Within PBEsol ΔSCF on r²SCAN geometries, an As vacancy next to an In vacancy in CuAu-type In$_{0.5}$Ga$_{0.5}$As (In and Ga in alternate (001) planes (the real alloy is mostly random), charge 0, atom: In with 3 As at 2.57 to 2.60 Å, 3.1 Å from the defect) (remark: such values missed their lab check, which had only other elements; one k-point can split like atoms by about 0.3 eV; less sure, as charge may have moved towards the hole) is found to have a binding-energy shift of the In 3d photoemission peak from its position in the defect-free material of 0.54 eV. An In atom (with a share of the trapped electrons; neighbours O at 2.09, 2.11, 2.16 and 2.30 Å; nearest metal In at 2.80 Å; 2.07 Å from the defect) at an O vacancy holding one H (charge -1; as H on metal; the missing O was bonded to 2 In and 1 Zn; nearest metals In at 1.7 Å, In at 2.1 Å, Zn at 2.1 Å, In at 3.4 Å and In at 3.5 Å) in amorphous 4:2:3 indium-gallium-zinc oxide was studied in r²SCAN ΔSCF (remark: not checked against measurements; a learned potential made the glass; metals trap two of the electrons, and in HSE06 such forms are almost never as stable as charge +1; without the cell's charged background, about 0.2 eV higher per unit of positive charge), where its In 3d XPS binding energy shift vs. the mean over In atoms in the defect-free film equals -0.33 eV. Within r²SCAN ΔSCF, an O interstitial in bixbyite indium oxide (charge 0, atom: In with 7 O at 2.16 to 2.24 Å, 2.2 Å from the defect) (remark: such values missed their lab check, which had only other elements) is found to have an In 3d binding energy shift with respect to the corresponding site in the pristine bulk of -0.03 eV, an In 3d BE shift referenced to the mean over In sites in the pristine host of -0.02 eV, an initial-state In 3d binding-energy shift with respect to the corresponding site in the pristine crystal of -0.08 eV and a final-state contribution to the In 3d core-level shift relative to the same site in the perfect crystal of 0.05 eV. Within r²SCAN ΔSCF, an In atom (neighbours O at 2.03, 2.14, 2.15, 2.15 and 2.35 Å; nearest metal Zn at 3.01 Å; 2.36 Å from the defect) at an O vacancy (charge +2; the missing O was bonded to 3 In and 1 Zn; nearest metals In at 2.4 Å, In at 2.4 Å, In at 2.4 Å, Zn at 2.9 Å and In at 3.2 Å) in amorphous 3:1:2 indium-gallium-zinc oxide (remark: not checked against measurements; a learned potential made the glass; without the cell's charged background, about 0.2 eV higher per unit of positive charge) is found to have an In 3d XPS binding energy shift vs. the mean over In atoms in the defect-free film of 0.44 eV. An In atom (with a share of the trapped electrons; neighbours O at 2.32, 2.38 and 2.38 Å; nearest metal In at 3.21 Å; 2.25 Å from the defect) at an O vacancy holding one H (charge -1; as H on metal; the missing O was bonded to 2 In and 1 Ga; nearest metals Ga at 1.8 Å, In at 2.2 Å, In at 2.2 Å, Ga at 3.4 Å and In at 3.5 Å) in amorphous 2:3:1 indium-gallium-zinc oxide was studied in r²SCAN ΔSCF (remark: not checked against measurements; a learned potential made the glass; it may ionize in a larger cell; metals trap two of the electrons, and in HSE06 such forms are almost never as stable as charge +1; includes a lasting rearrangement of the glass; without the cell's charged background, about 0.2 eV higher per unit of positive charge), where its In 3d XPS binding energy shift vs. the mean over In atoms in the defect-free film equals -0.70 eV. Within LAK ΔSCF on r²SCAN geometries, an In atom (with a share of the trapped electrons; neighbours O at 2.08, 2.12 and 2.17 Å; nearest metal Zn at 2.58 Å; 1.5 Å from the defect) at an O vacancy (charge 0; the missing O was bonded to 1 In and 3 Zn; nearest metals In at 1.5 Å, Zn at 1.8 Å, Zn at 1.9 Å, Zn at 2.6 Å and Zn at 3.0 Å) in amorphous 5:1:6 indium-gallium-zinc oxide (remark: not checked against measurements; a learned potential made the glass) is found to have an In 3d XPS binding energy shift vs. the mean over In atoms in the defect-free film of -0.32 eV. An In atom (with a share of the trapped electrons; neighbours O at 2.17, 2.23, 2.24 and 2.25 Å; nearest metal Zn at 2.64 Å; 3.34 Å from the defect) at interstitial H (charge -1; as a hydroxyl; nearest metals Zn at 2.4 Å, Zn at 2.5 Å, In at 2.5 Å, In at 2.9 Å and In at 3.3 Å) in amorphous 5:1:3 indium-gallium-zinc oxide was studied in HSE06 ΔSCF on r²SCAN geometries (remark: not checked against measurements; a learned potential made the glass; it may ionize in a larger cell; metals trap two of the electrons, and in HSE06 such forms are almost never as stable as charge +1; includes a lasting rearrangement of the glass; without the cell's charged background, about 0.2 eV higher per unit of positive charge), where its In 3d XPS binding energy shift vs. the mean over In atoms in the defect-free film equals -0.44 eV. Within r²SCAN ΔSCF, an In atom (neighbours O at 2.08, 2.10, 2.12, 2.18 and 2.29 Å; nearest metal Ga at 3.12 Å) in amorphous-phase InGaZnO$_4$ (undefected host, quenched structure no. 1) (remark: not checked against measurements; a learned potential made the glass) is found to have an In 3d XPS binding energy shift vs. the mean over In atoms in the defect-free film of -0.22 eV. Within HSE06 ΔSCF on r²SCAN geometries, an In atom (with a share of the trapped electrons; neighbours O at 2.13, 2.20, 2.25 and 2.26 Å; nearest metal In at 2.97 Å; 1.69 Å from the defect) at an O vacancy (charge 0; the missing O was bonded to 2 In and 1 Zn; nearest metals In at 1.7 Å, Zn at 1.7 Å, In at 1.8 Å, Zn at 3.4 Å and Zn at 3.5 Å) in amorphous ternary oxide containing indium and zinc in a mole ratio of 1 to 1 (remark: not checked against measurements; a learned potential made the glass) is found to have an In 3d XPS binding energy shift vs. the mean over In atoms in the defect-free film of -0.29 eV. A random atom in amorphous ternary oxide containing indium and gallium in a mole ratio of 2 to 1 (no defects introduced) was studied in LAK ΔSCF on r²SCAN geometries (remark: not checked against measurements; a learned potential made the glass), where its highest In 3d core-level shift among 4 sites, relative to the mean In 3d binding energy of the defect-free film equals -0.02 eV, its 1σ of the In 3d CLS (N = 4 sites) equals 0.03 eV, its average O 1s chemical shift from the mean oxygen binding energy in the defect-free film (16 sites) equals 0.20 eV, its O 1s core-level binding energy shift relative to the O average in the defect-free film (minimum over 16 sites) equals -0.72 eV, its highest O 1s core-level shift among 16 sites, relative to the mean O 1s binding energy of the defect-free film equals 1.06 eV and its 1σ of the O 1s CLS (N = 16 sites) equals 0.58 eV. An In atom (neighbours O at 2.07, 2.08, 2.09, 2.20 and 2.23 Å; nearest metal Ga at 2.95 Å; 3.64 Å from the defect) at interstitial H (charge +1; as a hydroxyl; nearest metals In at 2.4 Å, In at 2.6 Å, Ga at 2.7 Å, In at 3.1 Å and In at 3.3 Å) in amorphous 2:2:1 indium-gallium-zinc oxide was studied in HSE06 ΔSCF on r²SCAN geometries (remark: not checked against measurements; a learned potential made the glass; includes a lasting rearrangement of the glass; without the cell's charged background, about 0.2 eV higher per unit of positive charge), where its In 3d XPS binding energy shift vs. the mean over In atoms in the defect-free film equals 0.20 eV. An In atom (bonded to 5 O at 2.02 to 2.26 Å; 0.7 Å into the amorphous SiO2 from the interface) in a stack of amorphous SiO2 on amorphous InGaZnO4 was studied in HSE06 ΔSCF (remark: atoms' shifts narrowly missed their lab check; one small model of the interface; includes this model's interface dipole), where its In 3d binding energy shift relative to the average inside the amorphous InGaZnO$_4$ equals 0.67 eV.